DFT results

- RaSb2F12 [C2, No. 5]: r2SCAN+rVV10 shifted to the HSE06 gap refractive index at long wavelengths 1.46, electronic permittivity 2.13, refractive index at 589 nm 1.47, birefringence at long wavelengths 0.009, birefringence at 589 nm 0.009, Abbe number 88
- monoclinic Na4P4O12·4H2O [P21/c]: r2SCAN shifted to the HSE06 gap refractive index at long wavelengths 1.48, electronic permittivity 2.18, refractive index at 589 nm 1.49, birefringence at long wavelengths 0.023, birefringence at 589 nm 0.024, Abbe number 82; vs experimental value: refractive index 1.517 (at 589 nm, greatest principal value)
- Na3Pb2US6 [C2/m, No. 12]: r2SCAN shifted to the HSE06 gap refractive index at long wavelengths 2.51, electronic permittivity 6.29, refractive index at 589 nm 2.73, birefringence at long wavelengths 0.235, birefringence at 589 nm 0.338, onset of direct absorption at 1 per μm 2.42 eV
- YSc3Se6 [P21/m]: r2SCAN shifted to the HSE06 gap refractive index at long wavelengths 2.89, electronic permittivity 8.36, refractive index at 589 nm 3.33, birefringence at long wavelengths 0.109, birefringence at 589 nm 0.217, onset of direct absorption at 1 per μm 1.71 eV